DFT results

crystal; symmetry; system; functional; remark; result
YNb5VSn6; Cmm2; -; DFT (PBE); -; "electronic DOS in a window of about ±0.4 eV centered on the Fermi energy 0.493 states/eV per atom; ΔH_mix relative to YNb6Sn6 (P6/mmm) and YV6Sn6 (P6/mmm) 8.088 meV/atom"
SnPtSe4; P2/m; -; PBE+D3(BJ); -; volume per atom 22 Å³/atom
SnZnTe2; R3m; sheet, 1 layer; rev-vdW-DF2; -; CBM effective mass 0.33 m₀
Li2VAlO4; Pmmn; (100) surface, 4.0 Å film; PET-OMat-S (machine-learned potential); -; surface energy 0.5 J/m^2
Sc2SeTe2; R-3m; -; LDA (VWN); -; computed band gap 0.0 eV
In3GaAs4; P-43m; -; PET-OMat-S (machine-learned potential); -; volume per atom 28 Å³/atom
WMo2; Fmmm; -; WC; -; "electronic DOS in a window of about ±0.2 eV centered on the Fermi energy 0.587 states/eV per atom; mean Fermi velocity ⟨v_F⟩ 7.261 10⁵ m/s"
SnSi2Ge3; Cm; V_Si[0] (site 1 of 3), supercell of 36 atoms; DFT (PBE); -; "avg. 1NN radial relaxation around the defect (+ outward, − inward) -0.368 angstrom; largest displacement of a host atom 0.499 angstrom"
KO3Cl phase II; R3m; (11-20) surface, 8.6 Å film; r2SCAN meta-GGA; -; electron affinity (EA) 0.8 eV
Cu3AgO2; R-3m; -; MACE-MPA-0 (machine-learned potential); -; Debye temperature (elastic) 125.6 K
NbSSe; -; V_Nb[0] in a sheet, supercell of 36 atoms; DFT (PBEsol); -; computed ε(lowest unoccupied) − ε(highest occupied) 0.000 eV
rutile-type zirconium dioxide; -; (001) facet, 8.1-Å-thick slab; DFT (PBE); -; IP 4.9 eV
CdI2-type hafnium diselenide; -; 2D slab, 4 layers thick; rVV10; -; electron affinity (EA) 5.1 eV
Hf2ZrSe6; P-3m1; P_Se (site 2 of 3), 16.7% P doping; rSCAN; -; computed ε(lowest unoccupied) − ε(highest occupied) 0.000 eV
ordered Ga0.5Al0.5N; P3m1; Mg_Al (site 2 of 2), 1 out of 8; DFT (PBE); doubtful: the moment doesn't fit the electron count, so bands are partly filled on this k-mesh; "computed width of the largest electronic gap close to E_F 2.529 eV; computed ε(lowest unoccupied) − ε(highest occupied) 0.000 eV"
AgCuAl2; R3m; (11-20) facet, 4.3-Å-thick slab; vdW-DF; -; computed band gap 0.0 eV